Calculated properties

Task: estimate the PBEsol result for an isolated sheet of AlInTeSe.
Answer: enthalpy of mixing from the two-dimensional end members In2TeSe and Al2TeSe of the same structure type -7.003 meV per atom

Task: estimate the PBE+D3(BJ) result for an isolated sheet of Al2In4Te3Se3 (remark: doubtful: it includes the strain energy of another functional's geometry).
Answer: enthalpy of mixing from the two-dimensional end members In2TeSe and Al2TeSe of the same structure type 2.080 meV per atom

Q: What does MACE-MPA-0+D3(BJ) (machine-learned potential) give for an isolated sheet of Al5InTe3Se3?
A: The enthalpy of mixing from the two-dimensional end members In2TeSe and Al2TeSe of the same structure type is 9.390 meV per atom.